Simulation summary

r2SCAN+D4 gives a neutral chlorine interstitial (Cl_i) in CdI2-type MgCl2 (under +1% of biaxial strain in the (0001) plane, 72-atom cell) a net spin moment of the cell of 1 μB and a largest spin moment on one atom of 0.513 μB.

r²SCAN predicts that Cd substituting for Ag in Cu3AgI4 [P-43m] (1 in 4) has a net spin moment of the cell of 0.990 μB and a largest spin moment on one atom of 0.204 μB.

r²SCAN predicts that Zn substituting for Al (4-fold site) in θ-Al2O3 [C2/m] (1 in 16) has a net spin moment of the cell of 1 μB and a largest spin moment on one atom of 0.184 μB.

r²SCAN predicts that an yttrium atom occupying a barium lattice site (Y_Ba) in ordered Ba0.5Sr0.5F2 [R-3m] (1 in 4) (remark: doubtful) has a net spin moment of the cell of 0.119 μB and a largest spin moment on one atom of 0.003 μB.

r2SCAN+rVV10 predicts that a neutral lithium interstitial (Li_i) in CdCl2-type NiI2 (24-atom cell) (remark: doubtful) has a net spin moment of the cell of 0.000 μB and a largest spin moment on one atom of 1.348 μB.

GGA-PBEsol predicts that N substituting for O (site 2 of 3) in In2Si2O7 [C2/m] (4.76% N) has a net spin moment of the cell of 1 μB and a largest spin moment on one atom of 0.499 μB.

GGA-PBE gives a nitrogen atom occupying an oxygen lattice site (N_O) (site 3 of 8) in ordered Cd0.25Zn0.75O [P3m1] (1 in 24) (remark: doubtful: the moment doesn't fit the electron count, so bands are partly filled on this k-mesh) a net spin moment of the cell of 0.750 μB and a largest spin moment on one atom of 0.239 μB.

GGA-PBEsol predicts that a neutral vacancy on the zinc sublattice (V_Zn) (site 1 of 2) in ordered Mg0.5Zn0.5O [C2/m] (24-atom cell) has a net spin moment of the cell of 1.949 μB and a largest spin moment on one atom of 0.188 μB.